Within r2SCAN meta-GGA, O interstitial in amorphous In-Ga-Zn-O (In:Ga:Zn = 10:1:1) (charge 0, as a peroxide ion, with O bonded to In at 2.18 Å, In at 2.26 Å, and O bonded to In at 2.16 Å, In at 2.22 Å) (remark: a learned potential made the glass) is found to have an interatomic distance in the O–O bond of 1.489 Å, a highest harmonic frequency from a partial Hessian of the defect atoms only of 867 cm⁻¹ and a mean QTAIM charge of those O atoms of -0.73 e. Within ωB97X-D3(BJ), gaseous Te(vinyl)2⁻ (doublet, anion of: divinyltellurium) (remark: the ion is at best metastable) is found to have a ZPE correction of 2.175 eV. Within HSE06-D3//r2SCAN+rVV10, acetic acid adsorbed on chlorinated rutile TiO2(110), with 2.6 terminal Cl and 2.6 bridging Cl per nm² (non-dissociative adsorption, θ = 0.87 nm⁻²) (remark: not checked against measurements; depends on the slab's thickness) is found to have an E$_{ad}$ (negative values indicate attraction to the surface) of -1.64 eV. gaseous SiH2(NiPr2) (name: (diisopropylamido)dihydridosilicon) was studied in ωB97M-V//ωB97X-D3(BJ), where its ΔE for cation relaxation from the neutral equilibrium structure equals -0.85 eV and its energy change of the anion on relaxation from the neutral geometry equals -0.71 eV. Within ωB97M-V without VV10//ωB97X-D3(BJ), gaseous V(NH2)4 (name: tetraamidovanadium) (remark: not checked against measurements) is found to have a mean static electronic polarisability of 11.8 Å³. polar orthorhombic (Pca21) ZrO$_2$ with Sn on 18.8% of the cation sites (relaxed lattice parameters and positions (zero stress), one Zr$_{26}$Sn$_6$O$_{64}$ SQS, no configurational averaging) was studied in r2SCAN+rVV10, where its mean BEC of Sn equals 4.54 e, its mean BEC of Zr equals 5.33 e and its mean BEC of O equals -2.59 e. Within HSE06 ΔSCF, a Ga atom (bonded to 4 N at 1.88 to 2.29 Å; 2.0 Å from the defect's centre; 5.8 Å into the GaN from the interface at the N face (000-1) of GaN) at interstitial H (charge +1; 4.7 Å into the GaN from the interface at the Ga face (0001) of GaN) in a stack of SiO2 on the polar faces of GaN (remark: atoms' shifts narrowly missed their lab check; one small model of the interface) is found to have a Ga 2p core-level shift relative to the same atom in the defect-free structure of 1.12 eV. Within r2SCAN ΔSCF, F on O's site next to Li on Zn's site in InGaZnO4 [P2/m] (Ga and Zn ordered in rows, charge 0, on the O site with 1 Zn at 1.98 Å and 3 In at 2.15 to 2.17 Å, atom: Li with 4 O at 1.94 to 2.18 Å and 1 F at 2.10 Å, part of the defect) (remark: such values missed their lab check, which had only other elements) is found to have a Li 1s core-level shift with respect to Li_Zn in the -1 charge state of 0.60 eV, an initial-state component of the Li 1s XPS chemical shift, referenced to lithium substituting for zinc in the -1 charge state of 0.54 eV and a final-state relaxation contribution to the Li 1s BE shift (reference: Li on the Zn sublattice at charge -1) of 0.06 eV.